Relaxed structures from a DFT study of the etch step (*C)2(*CH)CH + HF(g) → (*C)2(*CH)CF + H2(g) (HF replacing H) on diamond(100)-(2×1), with one H on each dimer atom

They can include metastable forms, forms that only their symmetry keeps from distorting, and reference structures, such as a clean host or a free molecule. Many lattices were held, and may come from another functional. Learned potentials proposed many of the starting structures, and made any amorphous part.

A slab (128 C, 1 F and 33 H atoms), relaxed in r2SCAN+rVV10 with the first 64 atoms held:
162
Lattice="10.0616 0 0 0 10.0616 0 0 0 25" pbc="T T F"
H 0 0.053 6.001
H 2.515 0.054 6
H 5.031 0.055 6
H 7.546 0.054 6
H 0 2.539 6.028
H 2.516 2.54 6.028
H 5.031 2.541 6.029
H 7.546 2.54 6.028
H 0 5.085 6
H 2.516 5.085 6
H 5.031 5.085 6.001
H 7.546 5.085 6
H 0 7.57 6.028
H 2.517 7.57 6.029
H 5.031 7.57 6.028
H 7.544 7.57 6.029
C 0 0.473 7.012
C 2.515 0.473 7.011
C 5.031 0.474 7.012
C 7.546 0.473 7.011
C 0 2.096 7.029
C 2.515 2.097 7.029
C 5.031 2.097 7.03
C 7.546 2.097 7.029
C 0 5.504 7.012
C 2.515 5.504 7.012
C 5.031 5.504 7.012
C 7.546 5.504 7.012
C 0 7.127 7.03
C 2.516 7.127 7.03
C 5.031 7.127 7.029
C 7.546 7.127 7.03
C 1.258 0.11 7.818
C 3.773 0.11 7.818
C 6.288 0.11 7.818
C 8.804 0.11 7.818
C 1.258 2.446 7.843
C 3.773 2.446 7.844
C 6.289 2.446 7.844
C 8.804 2.446 7.843
C 1.258 5.141 7.818
C 3.773 5.141 7.819
C 6.288 5.141 7.819
C 8.804 5.141 7.818
C 1.258 7.477 7.843
C 3.774 7.477 7.843
C 6.288 7.477 7.843
C 8.804 7.477 7.843
C 1.258 3.808 8.638
C 3.773 3.808 8.638
C 6.289 3.808 8.638
C 8.804 3.808 8.638
C 1.258 8.839 8.638
C 3.773 8.839 8.638
C 6.288 8.839 8.638
C 8.804 8.839 8.638
C 1.258 1.258 8.823
C 3.773 1.258 8.823
C 6.288 1.258 8.823
C 8.804 1.258 8.823
C 1.258 6.289 8.823
C 3.773 6.289 8.824
C 6.288 6.289 8.824
C 8.804 6.289 8.823
C 0 3.809 9.563
C 2.515 3.809 9.564
C 5.031 3.808 9.564
C 7.546 3.808 9.563
C 0 8.84 9.563
C 2.516 8.84 9.563
C 5.031 8.84 9.563
C 7.546 8.84 9.563
C 0 1.261 9.675
C 2.515 1.261 9.675
C 5.031 1.261 9.675
C 7.546 1.261 9.675
C 0 6.292 9.675
C 2.515 6.291 9.675
C 5.031 6.291 9.675
C 7.546 6.292 9.675
C 0 2.556 10.457
C 2.516 2.556 10.457
C 5.031 2.556 10.457
C 7.546 2.556 10.457
C 0.001 7.587 10.456
C 2.515 7.587 10.456
C 5.031 7.587 10.456
C 7.546 7.587 10.456
C 0 0.009 10.569
C 2.515 0.009 10.569
C 5.031 0.009 10.569
C 7.546 0.009 10.569
C 0 5.039 10.569
C 2.515 5.039 10.569
C 5.03 5.039 10.569
C 7.546 5.039 10.568
C 1.258 2.559 11.308
C 3.773 2.558 11.309
C 6.289 2.559 11.309
C 8.804 2.559 11.308
C 1.258 7.589 11.308
C 3.773 7.589 11.307
C 6.289 7.589 11.308
C 8.804 7.59 11.307
C 1.258 0.01 11.494
C 3.773 0.01 11.495
C 6.288 0.01 11.495
C 8.804 0.01 11.494
C 1.258 5.039 11.494
C 3.773 5.039 11.494
C 6.288 5.039 11.493
C 8.804 5.039 11.493
C 1.258 1.372 12.29
C 3.773 1.372 12.29
C 6.289 1.372 12.29
C 8.804 1.372 12.29
C 1.258 3.707 12.313
C 3.773 3.707 12.314
C 6.288 3.707 12.313
C 8.804 3.708 12.313
C 1.258 6.402 12.288
C 3.772 6.402 12.287
C 6.287 6.4 12.287
C 8.806 6.402 12.285
C 1.258 8.738 12.312
C 3.772 8.737 12.312
C 6.287 8.738 12.313
C 8.805 8.738 12.312
C 0 1.723 13.103
C 2.515 1.723 13.104
C 5.031 1.723 13.104
C 7.547 1.724 13.104
C 0 3.345 13.12
C 2.515 3.345 13.12
C 5.031 3.346 13.121
C 7.546 3.346 13.119
C 7.547 6.748 13.098
C 0 6.753 13.102
C 2.515 6.752 13.102
C 5.029 6.75 13.101
C 0.001 8.375 13.119
C 2.515 8.375 13.119
C 5.029 8.375 13.12
C 7.546 8.378 13.118
H 0 1.282 14.108
H 2.515 1.283 14.108
H 5.031 1.283 14.108
H 7.548 1.287 14.109
H 0.001 3.765 14.133
H 2.515 3.765 14.133
H 5.032 3.767 14.133
H 7.546 3.766 14.133
H 0 6.309 14.105
H 2.515 6.31 14.105
H 5.02 6.302 14.102
H 7.564 6.275 14.09
H 0.002 8.796 14.131
H 2.515 8.794 14.132
H 5.023 8.797 14.132
H 7.555 8.818 14.125
H 6.618 7.398 15.309
F 6.35 7.314 16.192

A slab (128 C, 1 F and 33 H atoms), relaxed in r2SCAN+rVV10 with the first 64 atoms held:
162
Lattice="10.0616 0 0 0 10.0616 0 0 0 25" pbc="T T F"
H 0 0.053 6.001
H 2.515 0.054 6
H 5.031 0.055 6
H 7.546 0.054 6
H 0 2.539 6.028
H 2.516 2.54 6.028
H 5.031 2.541 6.029
H 7.546 2.54 6.028
H 0 5.085 6
H 2.516 5.085 6
H 5.031 5.085 6.001
H 7.546 5.085 6
H 0 7.57 6.028
H 2.517 7.57 6.029
H 5.031 7.57 6.028
H 7.544 7.57 6.029
C 0 0.473 7.012
C 2.515 0.473 7.011
C 5.031 0.474 7.012
C 7.546 0.473 7.011
C 0 2.096 7.029
C 2.515 2.097 7.029
C 5.031 2.097 7.03
C 7.546 2.097 7.029
C 0 5.504 7.012
C 2.515 5.504 7.012
C 5.031 5.504 7.012
C 7.546 5.504 7.012
C 0 7.127 7.03
C 2.516 7.127 7.03
C 5.031 7.127 7.029
C 7.546 7.127 7.03
C 1.258 0.11 7.818
C 3.773 0.11 7.818
C 6.288 0.11 7.818
C 8.804 0.11 7.818
C 1.258 2.446 7.843
C 3.773 2.446 7.844
C 6.289 2.446 7.844
C 8.804 2.446 7.843
C 1.258 5.141 7.818
C 3.773 5.141 7.819
C 6.288 5.141 7.819
C 8.804 5.141 7.818
C 1.258 7.477 7.843
C 3.774 7.477 7.843
C 6.288 7.477 7.843
C 8.804 7.477 7.843
C 1.258 3.808 8.638
C 3.773 3.808 8.638
C 6.289 3.808 8.638
C 8.804 3.808 8.638
C 1.258 8.839 8.638
C 3.773 8.839 8.638
C 6.288 8.839 8.638
C 8.804 8.839 8.638
C 1.258 1.258 8.823
C 3.773 1.258 8.823
C 6.288 1.258 8.823
C 8.804 1.258 8.823
C 1.258 6.289 8.823
C 3.773 6.289 8.824
C 6.288 6.289 8.824
C 8.804 6.289 8.823
C 0 3.808 9.563
C 2.515 3.808 9.564
C 5.031 3.808 9.563
C 7.546 3.808 9.563
C 0 8.84 9.563
C 2.516 8.839 9.564
C 5.031 8.84 9.563
C 7.546 8.84 9.563
C 0 1.261 9.675
C 2.515 1.261 9.675
C 5.031 1.261 9.675
C 7.546 1.261 9.675
C -0.001 6.292 9.675
C 2.515 6.291 9.675
C 5.031 6.291 9.676
C 7.546 6.291 9.674
C 0 2.556 10.457
C 2.515 2.556 10.457
C 5.031 2.556 10.457
C 7.546 2.556 10.457
C 0 7.588 10.457
C 2.515 7.587 10.457
C 5.03 7.588 10.457
C 7.546 7.586 10.455
C 0 0.009 10.569
C 2.515 0.008 10.569
C 5.031 0.009 10.569
C 7.546 0.009 10.569
C 0 5.038 10.569
C 2.515 5.039 10.569
C 5.031 5.038 10.569
C 7.546 5.038 10.568
C 1.258 2.558 11.309
C 3.773 2.558 11.309
C 6.289 2.558 11.308
C 8.804 2.558 11.308
C 1.258 7.589 11.309
C 3.773 7.589 11.309
C 6.289 7.587 11.307
C 8.803 7.587 11.307
C 1.257 0.009 11.496
C 3.774 0.01 11.495
C 6.289 0.012 11.494
C 8.804 0.012 11.494
C 1.258 5.039 11.494
C 3.773 5.039 11.495
C 6.288 5.037 11.493
C 8.805 5.038 11.493
C 1.258 1.371 12.291
C 3.774 1.372 12.29
C 6.289 1.373 12.29
C 8.804 1.373 12.29
C 1.258 3.706 12.313
C 3.773 3.706 12.314
C 6.289 3.707 12.313
C 8.804 3.707 12.312
C 1.258 6.401 12.289
C 3.773 6.4 12.289
C 6.287 6.397 12.288
C 8.805 6.397 12.288
C 1.257 8.737 12.314
C 3.774 8.737 12.313
C 6.286 8.74 12.311
C 8.806 8.741 12.312
C 0 1.723 13.105
C 2.516 1.723 13.104
C 5.032 1.722 13.104
C 7.547 1.725 13.105
C 0 3.345 13.12
C 2.515 3.345 13.12
C 5.031 3.344 13.12
C 7.547 3.345 13.119
C 7.546 6.749 13.096
C 0 6.751 13.103
C 2.515 6.752 13.103
C 5.031 6.75 13.103
C -0.001 8.372 13.124
C 2.515 8.374 13.121
C 5.031 8.371 13.123
C 7.546 8.359 13.092
H 2.517 1.283 14.108
H 5.035 1.279 14.107
H 7.547 1.28 14.105
H 10.058 1.281 14.108
H 0.001 3.768 14.13
H 2.514 3.764 14.133
H 5.031 3.764 14.133
H 7.548 3.765 14.132
H 2.515 6.309 14.106
H 5.032 6.309 14.106
H 10.06 6.308 14.106
H 7.546 6.351 14.118
H 2.515 8.794 14.133
H 5.032 8.79 14.133
H 10.06 8.79 14.135
F 7.543 8.882 14.394
H 8.707 9.932 16.329
H 9.028 0.203 16.913

A slab (128 C, 1 F and 33 H atoms), relaxed in r2SCAN+rVV10 with the first 64 atoms held:
162
Lattice="10.0616 0 0 0 10.0616 0 0 0 25" pbc="T T F"
H 0 0.053 6.001
H 2.515 0.054 6
H 5.031 0.055 6
H 7.546 0.054 6
H 0 2.539 6.028
H 2.516 2.54 6.028
H 5.031 2.541 6.029
H 7.546 2.54 6.028
H 0 5.085 6
H 2.516 5.085 6
H 5.031 5.085 6.001
H 7.546 5.085 6
H 0 7.57 6.028
H 2.517 7.57 6.029
H 5.031 7.57 6.028
H 7.544 7.57 6.029
C 0 0.473 7.012
C 2.515 0.473 7.011
C 5.031 0.474 7.012
C 7.546 0.473 7.011
C 0 2.096 7.029
C 2.515 2.097 7.029
C 5.031 2.097 7.03
C 7.546 2.097 7.029
C 0 5.504 7.012
C 2.515 5.504 7.012
C 5.031 5.504 7.012
C 7.546 5.504 7.012
C 0 7.127 7.03
C 2.516 7.127 7.03
C 5.031 7.127 7.029
C 7.546 7.127 7.03
C 1.258 0.11 7.818
C 3.773 0.11 7.818
C 6.288 0.11 7.818
C 8.804 0.11 7.818
C 1.258 2.446 7.843
C 3.773 2.446 7.844
C 6.289 2.446 7.844
C 8.804 2.446 7.843
C 1.258 5.141 7.818
C 3.773 5.141 7.819
C 6.288 5.141 7.819
C 8.804 5.141 7.818
C 1.258 7.477 7.843
C 3.774 7.477 7.843
C 6.288 7.477 7.843
C 8.804 7.477 7.843
C 1.258 3.808 8.638
C 3.773 3.808 8.638
C 6.289 3.808 8.638
C 8.804 3.808 8.638
C 1.258 8.839 8.638
C 3.773 8.839 8.638
C 6.288 8.839 8.638
C 8.804 8.839 8.638
C 1.258 1.258 8.823
C 3.773 1.258 8.823
C 6.288 1.258 8.823
C 8.804 1.258 8.823
C 1.258 6.289 8.823
C 3.773 6.289 8.824
C 6.288 6.289 8.824
C 8.804 6.289 8.823
C 0 3.809 9.563
C 2.515 3.809 9.563
C 5.031 3.809 9.564
C 7.546 3.809 9.564
C 0 8.839 9.563
C 2.516 8.84 9.563
C 5.031 8.84 9.563
C 7.546 8.839 9.563
C 0 1.261 9.675
C 2.516 1.261 9.675
C 5.031 1.261 9.675
C 7.546 1.261 9.675
C 0 6.292 9.675
C 2.515 6.292 9.675
C 5.031 6.292 9.676
C 7.546 6.292 9.675
C 0 2.556 10.457
C 2.515 2.556 10.456
C 5.031 2.556 10.457
C 7.546 2.556 10.457
C 0 7.587 10.457
C 2.516 7.587 10.456
C 5.031 7.587 10.457
C 7.546 7.587 10.457
C 0 0.009 10.568
C 2.516 0.009 10.568
C 5.031 0.009 10.569
C 7.546 0.009 10.569
C 0 5.04 10.569
C 2.516 5.04 10.569
C 5.031 5.04 10.569
C 7.546 5.04 10.569
C 1.258 2.558 11.308
C 3.773 2.558 11.308
C 6.289 2.558 11.308
C 8.804 2.558 11.308
C 1.258 7.59 11.308
C 3.773 7.59 11.308
C 6.288 7.59 11.309
C 8.804 7.59 11.308
C 1.258 0.01 11.493
C 3.773 0.01 11.494
C 6.289 0.01 11.494
C 8.804 0.009 11.494
C 1.258 5.04 11.494
C 3.773 5.04 11.494
C 6.289 5.04 11.495
C 8.804 5.04 11.494
C 1.258 1.371 12.289
C 3.774 1.372 12.289
C 6.289 1.372 12.289
C 8.804 1.371 12.289
C 1.258 3.708 12.312
C 3.774 3.707 12.312
C 6.289 3.708 12.313
C 8.804 3.707 12.313
C 1.258 6.403 12.289
C 3.773 6.403 12.289
C 6.289 6.403 12.29
C 8.804 6.402 12.289
C 1.258 8.739 12.312
C 3.774 8.739 12.312
C 6.289 8.739 12.313
C 8.804 8.739 12.312
C 0 1.722 13.102
C 2.516 1.722 13.102
C 5.031 1.721 13.103
C 7.547 1.722 13.103
C 0 3.345 13.118
C 2.516 3.345 13.118
C 5.031 3.345 13.119
C 7.546 3.344 13.119
C 0 6.754 13.102
C 2.515 6.754 13.102
C 5.031 6.755 13.103
C 7.547 6.755 13.103
C 0 8.377 13.119
C 2.516 8.377 13.118
C 5.031 8.378 13.12
C 7.546 8.377 13.12
H 0 1.28 14.106
H 2.517 1.28 14.107
H 5.034 1.279 14.106
H 7.544 1.279 14.106
H 0.001 3.766 14.131
H 2.517 3.766 14.131
H 5.03 3.767 14.131
H 7.547 3.765 14.132
H 0.001 6.312 14.107
H 2.515 6.312 14.106
H 5.031 6.312 14.106
H 7.546 6.312 14.106
H 0 8.798 14.131
H 2.515 8.799 14.131
H 5.033 8.8 14.131
H 7.544 8.799 14.131
F 6.293 0.014 16.125
H 6.34 9.954 17.037

A slab (128 C, 1 F and 33 H atoms), relaxed in r2SCAN+rVV10 with the first 64 atoms held:
162
Lattice="10.0616 0 0 0 10.0616 0 0 0 25" pbc="T T F"
H 0 0.053 6.001
H 2.515 0.054 6
H 5.031 0.055 6
H 7.546 0.054 6
H 0 2.539 6.028
H 2.516 2.54 6.028
H 5.031 2.541 6.029
H 7.546 2.54 6.028
H 0 5.085 6
H 2.516 5.085 6
H 5.031 5.085 6.001
H 7.546 5.085 6
H 0 7.57 6.028
H 2.517 7.57 6.029
H 5.031 7.57 6.028
H 7.544 7.57 6.029
C 0 0.473 7.012
C 2.515 0.473 7.011
C 5.031 0.474 7.012
C 7.546 0.473 7.011
C 0 2.096 7.029
C 2.515 2.097 7.029
C 5.031 2.097 7.03
C 7.546 2.097 7.029
C 0 5.504 7.012
C 2.515 5.504 7.012
C 5.031 5.504 7.012
C 7.546 5.504 7.012
C 0 7.127 7.03
C 2.516 7.127 7.03
C 5.031 7.127 7.029
C 7.546 7.127 7.03
C 1.258 0.11 7.818
C 3.773 0.11 7.818
C 6.288 0.11 7.818
C 8.804 0.11 7.818
C 1.258 2.446 7.843
C 3.773 2.446 7.844
C 6.289 2.446 7.844
C 8.804 2.446 7.843
C 1.258 5.141 7.818
C 3.773 5.141 7.819
C 6.288 5.141 7.819
C 8.804 5.141 7.818
C 1.258 7.477 7.843
C 3.774 7.477 7.843
C 6.288 7.477 7.843
C 8.804 7.477 7.843
C 1.258 3.808 8.638
C 3.773 3.808 8.638
C 6.289 3.808 8.638
C 8.804 3.808 8.638
C 1.258 8.839 8.638
C 3.773 8.839 8.638
C 6.288 8.839 8.638
C 8.804 8.839 8.638
C 1.258 1.258 8.823
C 3.773 1.258 8.823
C 6.288 1.258 8.823
C 8.804 1.258 8.823
C 1.258 6.289 8.823
C 3.773 6.289 8.824
C 6.288 6.289 8.824
C 8.804 6.289 8.823
C 0 3.809 9.563
C 2.515 3.809 9.564
C 5.031 3.809 9.564
C 7.546 3.809 9.563
C 0 8.84 9.563
C 2.516 8.84 9.563
C 5.031 8.84 9.563
C 7.546 8.84 9.563
C 0 1.261 9.675
C 2.515 1.261 9.675
C 5.031 1.261 9.675
C 7.546 1.261 9.675
C 0 6.292 9.675
C 2.515 6.292 9.675
C 5.031 6.292 9.676
C 7.546 6.292 9.675
C 0 2.556 10.457
C 2.515 2.556 10.457
C 5.031 2.556 10.457
C 7.546 2.556 10.457
C 0.001 7.587 10.456
C 2.516 7.587 10.456
C 5.031 7.587 10.457
C 7.546 7.587 10.456
C 0 0.009 10.568
C 2.515 0.009 10.569
C 5.031 0.009 10.569
C 7.546 0.009 10.568
C 0 5.04 10.569
C 2.515 5.04 10.569
C 5.031 5.04 10.569
C 7.546 5.039 10.569
C 1.258 2.559 11.308
C 3.773 2.559 11.308
C 6.289 2.559 11.309
C 8.804 2.559 11.308
C 1.258 7.59 11.308
C 3.773 7.59 11.308
C 6.289 7.59 11.308
C 8.804 7.59 11.307
C 1.258 0.01 11.494
C 3.773 0.01 11.494
C 6.288 0.011 11.494
C 8.804 0.01 11.493
C 1.258 5.04 11.495
C 3.773 5.04 11.495
C 6.289 5.04 11.494
C 8.804 5.04 11.494
C 1.258 1.372 12.289
C 3.773 1.372 12.289
C 6.288 1.372 12.29
C 8.804 1.372 12.29
C 1.258 3.707 12.313
C 3.773 3.707 12.313
C 6.288 3.707 12.314
C 8.804 3.707 12.313
C 1.258 6.403 12.289
C 3.773 6.403 12.289
C 6.287 6.402 12.288
C 8.806 6.403 12.287
C 1.258 8.739 12.312
C 3.773 8.739 12.312
C 6.287 8.74 12.311
C 8.806 8.739 12.31
C 0 1.723 13.103
C 2.516 1.723 13.103
C 5.031 1.723 13.103
C 7.546 1.722 13.104
C 0.001 3.345 13.12
C 2.516 3.345 13.12
C 5.03 3.345 13.12
C 7.546 3.345 13.12
C 0 6.754 13.103
C 2.515 6.754 13.104
C 5.03 6.754 13.104
C 7.547 6.751 13.099
C 0 8.377 13.119
C 2.515 8.377 13.12
C 5.03 8.378 13.12
C 7.547 8.382 13.115
H 0.001 1.282 14.107
H 2.516 1.282 14.107
H 5.031 1.282 14.107
H 7.545 1.282 14.108
H 0.001 3.765 14.132
H 2.516 3.765 14.132
H 5.03 3.765 14.133
H 7.546 3.762 14.134
H -0.001 6.314 14.107
H 2.516 6.314 14.108
H 5.027 6.313 14.108
H 7.559 6.276 14.092
H -0.001 8.797 14.132
H 2.516 8.797 14.132
H 5.027 8.799 14.132
H 7.56 8.837 14.115
H 6.82 7.548 15.293
F 6.505 7.594 16.164
